DFT results

β-Ga$_2$O$_3$ (space group C2/m), titanium incorporated on the gallium sublattice adjacent to lithium incorporated on the gallium sublattice, most stable geometry for each charge state / HSE06 (remark: the supercell may bias an open shell's anisotropy; not checked against measurements) / variation in defect formation energy with Fermi level at the top of the valence band, charge state +1, isotropic volume change of -1.5%: 76 meV / variation in defect formation energy with Fermi level at the top of the valence band, charge state +1, isotropic volume change of +1.5%: -81 meV / formation energy at -2% (001) biaxial strain relative to the unstrained crystal, charge state +1, Fermi level at the valence band maximum: 202 meV / formation energy at +2% (001) biaxial strain relative to the unstrained crystal, charge state +1, Fermi level at the valence band maximum: -207 meV / formation energy change ΔE$_{form}$ at the VBM for defect charge +1 (uniaxial stress ∥ [100], -1% strain): 81 meV / formation energy change ΔE$_{form}$ at the VBM for defect charge +1 (uniaxial stress ∥ [100], +1% strain): -82 meV
β-Si$_3$N$_4$, hydrogen interstitial adjacent to a vacant nitrogen site, nitrogen site having 3 silicon neighbours, mean distance 1.73 Å, excess of spin-up over spin-down worth 1 μB at charge +1 and 0 μB at charge 0, charge +1 relaxed to a metastable form / r2SCAN (remark: one charge is never the lowest (negative U); such barriers missed their lab check, and real ones can be far lower) / classical electron trapping barrier from configuration-coordinate potential energy curves, defect charge +1 before capture: 1.72 eV